Q: What does RPBE give for the impurity-diffusion jump of one zinc atom into a neighboring molybdenum vacancy in Mo (Im3̄m) (2.73 Å hop along (0.5, 0.5, 0.5) in fractional coordinates) (remark: not checked against measurements)?
A: The energy barrier is 0.40 eV.

Task: estimate the RPBE result for the impurity-diffusion jump of one chromium atom into a neighboring rhodium vacancy in Rh (Fm3̄m) (2.69 Å hop along (0, 0.5, 0.5) in fractional coordinates) (remark: not checked against measurements).
Answer: energy barrier 1.25 eV